Computed values

Crystal & Case & Method & Remark & Result \\
\hline
reactant complex of the gas-phase ligand exchange SiH3N(CH3)2 + AlH(CH3)2 → SiH4 + Al(N(CH3)2)(CH3)2 & S = 0 & PW6B95-D3(BJ)//ωB97X-D3(BJ) & not checked against measurements & relative enthalpy at 298 K (vs. separated reactants) -98.2 kJ mol⁻¹ \\
interstitial S in the subsurface of Al-terminated θ-CuAl₂(001) & S in its lowest-energy position at 2.15–5 Å depth, 1.4 atoms nm⁻² & rev-vdW-DF2 & - & largest shift in a host atom's position 0.81 Å; E_strain(host) 1.73 eV \\